When RbCuF6 (space group R-3m) is calculated with HSE, the ΔH_f is -1.30 eV/atom.

When MgTcF6 (space group R-3) is calculated with PET-MAD-S 1.6 (machine-learned potential), the ΔH_f is -2.73 eV/atom.

We ran PET-OMAD-S (machine-learned potential) on Cs2InH5 (space group P4/mmm) and found that its ΔH_f is -0.13 eV/atom.

When Hg6S5Te (space group C2) is calculated with LAK (remark: doubtful: it includes the strain energy of another functional's geometry), the ΔH_f is -0.03 eV/atom.